Computed values

ZnSc2Zr3 (space group P4/mmm); r2SCAN (remark: without LO-TO splitting); highest phonon wavenumber at q = 0 (without LO–TO splitting) 182 cm-1
SrBaFr2F6 (space group Fm-3m); HISS (remark: without LO-TO splitting); highest phonon wavenumber at q = 0 (without LO–TO splitting) 428 cm-1
Ti5Co (space group P4/mmm); PBEsol (remark: without LO-TO splitting); highest phonon wavenumber at q = 0 (without LO–TO splitting) 298 cm-1
lithium selenide (space group Fdd2); r2SCAN (remark: without LO-TO splitting); highest phonon wavenumber at q = 0 (without LO–TO splitting) 426 cm-1